First-principles data

At the HSE06 level, Cu on Ti's site in rutile TiO2 (P42/mnm) (charge 0, spin 3/2, about C1 symmetry, nucleus: Ti with 6 O at 1.81 to 2.14 Å, 3.06 Å from the atom with the most spin) (remark: hardly checked against measurements for such a metal; a lower, rearranged state exists) shows an isotropic ⁴⁷Ti hyperfine coupling a of 1.29 MHz and an axial ⁴⁷Ti hyperfine coupling b (A∥ = a + 2b) of -0.12 MHz.
According to HSE06, the V_Ti defect in tetragonal strontium titanium oxide (charge -1, spin 1/2, about C1 symmetry, nucleus: Ti with 6 O at 1.78 to 2.39 Å, 3.39 Å from the atom with the most spin) (remark: this charge is never the stable one; the state is in doubt; some of the distortion may be the host's own) has an isotropic ⁴⁷Ti hyperfine coupling a of -0.36 MHz, an axial ⁴⁷Ti hyperfine coupling b (A∥ = a + 2b) of -0.90 MHz, a quadrupole coupling eQVzz/h of ⁴⁷Ti of 41.5 MHz, a field-gradient asymmetry η of 0.13, a net spin on the atom (in its Voronoi cell) of 0.005 electrons and a net p spin on the atom (in its PAW sphere) of 0.002 electrons.